First-principles data

With r2SCAN+rVV10, we obtain for the reaction [C2H3O2]* + Hf(MeCp)2Me(OMe) → Me* + [C2H3O2]Hf(MeCp)2(OMe)* (Hf(MeCp)2Me(OMe) = methoxo(methyl)bis(methylcyclopentadienyl)hafnium) at a full inhibitor layer of acetic acid (bound by AcOH → C2H3O2* + ½ H2; 7.4 per nm²) on pristine W(110) (1.48 nm² cell) (remark: not checked against measurements; from a constrained structure, not a true saddle) a transition-state energy (relative to the separated reactants) of 6.67 eV and an activation barrier (from the adsorbed state) of 7.32 eV.
Calculations on the reaction [C5H9O2]* + Hf(NMe2)4 → NMe2* + [C5H9O2]Hf(NMe2)3 (Hf(NMe2)4 = tetrakis(dimethylamido)hafnium) at a full inhibitor layer of pivalic acid (bound by tBuCOOH + NH2* → C5H9O2* + NH3; 3.4 per nm²) on amorphous Si3N4 with 4.3 NH2 and 4.3 NH per 100 Å² of surface (1.16 nm² cell) with optB88-vdW//r2SCAN+rVV10 (remark: not checked against measurements; from a constrained structure, not a true saddle; its edge-sharing tetrahedra may be unusually reactive; one patch of a glass that a learned potential made; other bonds change too; the slab has a lower form) yield a transition-state energy (relative to the separated reactants) of 4.88 eV and an activation barrier (from the adsorbed state) of 5.77 eV.
With r2SCAN+rVV10, we obtain for the reaction O-H* + MoO2Cl2 → O-MoO2Cl* + HCl at a full inhibitor layer of bis(dimethylamino)dimethylsilane (bound by SiMe2(NMe2)2 + H* → SiC4H12N* + C2H7N; 0.7 per nm²) on methylated amorphous SiO2 (a model of SiOCH), with 2.8 Si-CH3 and 1.4 OH per nm² (1.45 nm² cell) (remark: not checked against measurements; one patch of a glass that a learned potential made; the slab may have a lower form) a transition-state energy (relative to the separated reactants) of 0.64 eV, an activation barrier (from the adsorbed state) of 1.14 eV, a reaction energy (from the separated reactants to the adsorbed products) of 0.11 eV and a reaction energy (from the separated reactants to the separated products) of 0.38 eV.
Calculations on the reaction Al-O + NH3 → Al-NH2 + H-O of one molecule with one Al-O bond in HfAl2O5 in the amorphous state (at one 1.85 Å bond picked as typical, with the attacked Al bonded to 5 O, and the leaving O to 3 Al at angles of 100° and 131° to the bond) with PBE0-D3(BJ) on r2SCAN+rVV10 geometries (remark: barely checked against measurements; a learned potential made the glass; other bonds change too; probably about 0.2 eV too low, to judge by coupled cluster on molecules; the search is unsure in glasses with a metal) yield a transition-state energy (relative to the free gas and the empty glass) of 2.43 eV.
Calculations on the reaction Si-O + H2O → Si-OH + H-O of one molecule with one Si-O bond in Si2N2O in the amorphous state (at one 1.63 Å bond picked for a low transition state, with the attacked Si bonded to 3 O and 1 N, and the leaving O to 2 Si at an angle of 120° to the bond) with rev-vdW-DF2 on r2SCAN+rVV10 geometries (remark: barely checked against measurements; a learned potential made the glass; probably about 0.2 eV too low, to judge by coupled cluster on molecules; the attacked bond doesn't fully break) yield a transition-state energy (relative to the free gas and the empty glass) of -0.05 eV and an activation barrier (from the molecule's lowest state beside the bond) of 0.55 eV.
With rev-vdW-DF2//r2SCAN+rVV10, we obtain for the reaction O-H* + Ru(EtCp)2 → O-Ru(EtCp)* + EtCpH (Ru(EtCp)2 = bis(ethylcyclopentadienyl)ruthenium) at a full inhibitor layer of aniline (bound by aniline + OH* → C6H6N* + H2O; 2.3 per nm²) on hydroxylated m-ZrO2(-111) with 4.5 × 10¹⁴ bridging OH/cm² (1.33 nm² cell) (remark: not checked against measurements; from a constrained structure, not a true saddle) a transition-state energy (relative to the separated reactants) of 1.09 eV, an activation barrier (from the adsorbed state) of 1.95 eV and a shift of the transition-state energy by the inhibitor (inhibited less uninhibited surface, each at its best site) of 0.20 eV.
With optB88-vdW//r2SCAN+rVV10, we obtain for the reaction O-H* + MoCl5 → O-MoCl4* + HCl at a full inhibitor layer of ethanethiol (bound by EtSH + OH* → C2H5S* + H2O; 4.5 per nm²), less one molecule per cell, on amorphous Al2O3 with 7.2 OH per nm² (1.11 nm² cell) (remark: not checked against measurements; one patch of a glass that a learned potential made; the slab has a lower form) a transition-state energy (relative to the separated reactants) of -0.76 eV, an activation barrier (from the adsorbed state) of 0.79 eV, a shift of the transition-state energy by the inhibitor (inhibited less uninhibited surface, each at its best site) of 0.47 eV, a reaction energy (from the separated reactants to the adsorbed products) of -1.46 eV and a reaction energy (from the separated reactants to the separated products) of -1.19 eV.
With optB88-vdW//r2SCAN+rVV10, we obtain for the reaction Ru(tmm)(CO)3 → Ru(tmm)(CO)2* + CO (Ru(tmm)(CO)3 = tricarbonyl(trimethylenemethane)ruthenium) at a full inhibitor layer of bis(dimethylamino)dimethylsilane (bound by SiMe2(NMe2)2 + H* → SiC4H12N* + C2H7N; 1.4 per nm²), less one molecule per cell, on Cu2O(100) with 5.6 bridging OH per nm² (a model of copper's native oxide) (1.43 nm² cell) (remark: not checked against measurements; an unconfirmed saddle) a transition-state energy (relative to the separated reactants) of 0.46 eV, an activation barrier (from the adsorbed state) of 1.27 eV and a shift of the transition-state energy by the inhibitor (inhibited less uninhibited surface, each at its best site) of -0.21 eV.
With rev-vdW-DF2//r2SCAN+rVV10, we obtain for the reaction O-H* + Hf(NEtMe)4 → O-Hf(NEtMe)3* + HNEtMe (Hf(NEtMe)4 = tetrakis(ethylmethylamido)hafnium) at a full inhibitor layer of (dimethylamino)trimethylsilane (bound by SiMe3(NMe2) + H* → SiC3H9* + C2H7N; 2.5 per nm²), less one molecule per cell, on amorphous HfO2 film surface with an areal OH density of 6.7/nm² (1.19 nm² cell) (remark: not checked against measurements; one patch of a glass that a learned potential made; the top may be a constrained point on the way into the layer) a transition-state energy (relative to the separated reactants) of -0.12 eV and a shift of the transition-state energy by the inhibitor (inhibited less uninhibited surface, each at its best site) of 1.64 eV.
With r2SCAN+rVV10, we obtain for the reaction Si-H + H2S → Si-SH + H2 of one molecule with one Si-H bond in hydrogenated amorphous silicon nitride (SiN:H) with 20% H (modelled as Si44N62H26) (mean over 3 typical bonds) (remark: barely checked against measurements; the glass is a bond-switching model; probably about 0.2 eV too low, to judge by coupled cluster on molecules) a transition-state energy (relative to the free gas and the empty glass) of 1.98 eV.
With rev-vdW-DF2//r2SCAN+rVV10, we obtain for the reaction [C2H5S]* + Hf(NMe2)4 → NMe2* + [C2H5S]Hf(NMe2)3 (Hf(NMe2)4 = tetrakis(dimethylamido)hafnium) at a full inhibitor layer of ethanethiol (bound by EtSH → C2H5S* + ½ H2; 6.1 per nm²), less one molecule per cell, on bare Cu(111) (1.48 nm² cell) (remark: not checked against measurements; from a constrained structure, not a true saddle) a transition-state energy (relative to the separated reactants) of 1.52 eV and an activation barrier (from the adsorbed state) of 2.15 eV.
With optB88-vdW//r2SCAN+rVV10, we obtain for the reaction [C4H9N]H* + HfCp(NMe2)3 → [C4H9N]Hf(C5H5)(NMe2)2* + HNMe2 (HfCp(NMe2)3 = (cyclopentadienyl)tris(dimethylamido)hafnium) at a full inhibitor layer of butylamine (bound by BuNH2 → C4H10N* + ½ H2; 2.5 per nm²) on bare Ru(0001) (1.57 nm² cell) (remark: not checked against measurements; an unconfirmed saddle) a transition-state energy (relative to the separated reactants) of 0.32 eV and an activation barrier (from the adsorbed state) of 1.42 eV.
With r2SCAN on r2SCAN+rVV10 geometries, we obtain for the reaction Mg-O + H2O → Mg-OH + H-O of one molecule with one Mg-O bond in MgSiO3 in the amorphous state (lowest found in a search over such bonds) (remark: barely checked against measurements; a learned potential made the glass; probably about 0.2 eV too low, to judge by coupled cluster on molecules; the search is unsure in glasses with a metal; the molecule may have easier ways to react; the attacked bond doesn't fully break) a transition-state energy (relative to the free gas and the empty glass) of -0.63 eV.
With rev-vdW-DF2//r2SCAN+rVV10, we obtain for the reaction Ru(tmm)(CO)3 → C7H5O3Ru* + H* (by C-H scission; Ru(tmm)(CO)3 = tricarbonyl(trimethylenemethane)ruthenium) on pristine Mo(110) (1.12 nm² cell) (remark: r2SCAN+rVV10 missed its lab check on barriers) a transition-state energy (relative to the separated reactants) of -4.61 eV.
Calculations on the reaction Si-H + HCl → Si-Cl + H2 of one molecule with one Si-H bond in amorphous SiC:H dielectric whose H atomic fraction is 42% (represented by Si40C44H60) (at one 1.48 Å bond picked as typical, with the attacked Si bonded to H at 1.48, C at 1.85, C at 1.87 and C at 1.89 Å, and the leaving H to 1 Si) with PBE0-D3(BJ) on r2SCAN+rVV10 geometries (remark: barely checked against measurements; the glass is a bond-switching model; probably about 0.2 eV too low, to judge by coupled cluster on molecules) yield a transition-state energy (relative to the free gas and the empty glass) of 1.66 eV and an activation barrier (from the molecule's lowest state beside the bond) of 1.67 eV.
With optB88-vdW//r2SCAN+rVV10, we obtain for the reaction Ru(EtCp)(dmpd) → Ru(EtCp)* + dmpd* (Ru(EtCp)(dmpd) = (2,4-dimethylpentadienyl)(ethylcyclopentadienyl)ruthenium) at a full inhibitor layer of butanethiol (bound by BuSH → C4H9S* + ½ H2; 5.6 per nm²), less one molecule per cell, on bare (100) face of TiN (1.78 nm² cell) (remark: not checked against measurements; from a constrained structure, not a true saddle; the inhibitors move aside, over an unknown barrier; the reference layer relaxed to a lower form) a transition-state energy (relative to the separated reactants) of 7.82 eV and a shift of the transition-state energy by the inhibitor (inhibited less uninhibited surface, each at its best site) of 7.84 eV.
Calculations on the reaction Si-O + HF → Si-F + H-O of one molecule with one Si-O bond in amorphous silicon oxycarbide with 9% C and no H (modelled as Si42C10O64) (at one 1.68 Å bond picked for a low product, with the attacked Si bonded to 3 O and 1 C, and the leaving O to 2 Si at an angle of 125° to the bond) with PBE0-D3(BJ) on r2SCAN+rVV10 geometries (remark: barely checked against measurements; the glass is a bond-switching model; probably about 0.2 eV too low, to judge by coupled cluster on molecules) yield a transition-state energy (relative to the free gas and the empty glass) of 0.12 eV and an activation barrier (from the molecule's lowest state beside the bond) of 0.49 eV.
Calculations on the reaction Ru(tmm)(CO)3 → Ru(tmm)(CO)2* + CO (Ru(tmm)(CO)3 = tricarbonyl(trimethylenemethane)ruthenium) at a full inhibitor layer of acetic acid (bound by AcOH + OH* → C2H3O2* + H2O; 3.4 per nm²) on a-WO3 surface (4.1 OH nm⁻²) representing the native oxide of tungsten (1.46 nm² cell) with HSE06-D3(BJ)//r2SCAN+rVV10 (remark: not checked against measurements; from a constrained structure, not a true saddle; one patch of a glass that a learned potential made) yield a transition-state energy (relative to the separated reactants) of 0.96 eV, an activation barrier (from the adsorbed state) of 1.83 eV and a shift of the transition-state energy by the inhibitor (inhibited less uninhibited surface, each at its best site) of -0.09 eV.
With r2SCAN+rVV10, we obtain for the reaction Si-F + HBr → Si-Br + HF of one molecule with one Si-F bond in fluorosilicate glass (SiOF) with 7% F (modelled as Si36F8O68) (at one 1.58 Å bond picked for a low product, with the attacked Si bonded to 1 F and 3 O, and the leaving F to 1 Si) (remark: barely checked against measurements; the glass is a bond-switching model; probably about 0.2 eV too low, to judge by coupled cluster on molecules) a transition-state energy (relative to the free gas and the empty glass) of 1.48 eV and an activation barrier (from the molecule's lowest state beside the bond) of 1.89 eV.
With r2SCAN+rVV10, we obtain for the reaction Si-CH3 + HF → Si-F + CH4 of one molecule with one Si-CH3 bond in amorphous porous organosilicate (SiCOH) with a 2:3 molar ratio of methyl groups to silicon (Si27C18O45H54 structural model) (at one 1.84 Å bond picked as typical, with the attacked Si bonded to 3 O and 1 C, and the leaving C to 3 H and 1 Si at angles of 110°, 111° and 112° to the bond) (remark: barely checked against measurements; the glass is a bond-switching model; probably about 0.2 eV too low, to judge by coupled cluster on molecules) a transition-state energy (relative to the free gas and the empty glass) of 1.40 eV and an activation barrier (from the molecule's lowest state beside the bond) of 1.90 eV.
Calculations on the reaction Si-O + H2 → Si-H + H-O of one molecule with one Si-O bond in Si28B6P4O75 model of BPSG with three B and two P for every 14 Si (lowest found in a search over such bonds) with rev-vdW-DF2 on r2SCAN+rVV10 geometries (remark: barely checked against measurements; the glass is a bond-switching model; probably about 0.2 eV too low, to judge by coupled cluster on molecules; a higher saddle may lie on the way) yield a transition-state energy (relative to the free gas and the empty glass) of 1.60 eV.
With PBE0-D3(BJ) on r2SCAN+rVV10 geometries, we obtain for the reaction Si-H + H2O → Si-OH + H2 of one molecule with one Si-H bond in a-SiCN:H (21 at.% H, Si46N32C26H28) (lowest found in a search over such bonds) (remark: barely checked against measurements; the glass is a bond-switching model; this glass's gap and easiest reactions may be those of defects; probably about 0.2 eV too low, to judge by coupled cluster on molecules) a transition-state energy (relative to the free gas and the empty glass) of 0.87 eV.
Calculations on the reaction Ru(tmm)(CO)3 → C7H5O3Ru* + H* (by C-H scission; Ru(tmm)(CO)3 = tricarbonyl(trimethylenemethane)ruthenium) on bare Ir(111) (1.02 nm² cell) with rev-vdW-DF2//r2SCAN+rVV10 (remark: r2SCAN+rVV10 missed its lab check on barriers) yield a transition-state energy (relative to the separated reactants) of -2.28 eV.
Calculations on the reaction Ge-S + HF → Ge-F + H-S of one molecule with one Ge-S bond in amorphous GeS2 (at one 2.26 Å bond picked as typical, with the attacked Ge bonded to 4 S, and the leaving S to 2 Ge at an angle of 82° to the bond) with r2SCAN+rVV10 (remark: barely checked against measurements; a learned potential made the glass; probably about 0.2 eV too low, to judge by coupled cluster on molecules) yield a transition-state energy (relative to the free gas and the empty glass) of 0.98 eV and an activation barrier (from the molecule's lowest state beside the bond) of 0.99 eV.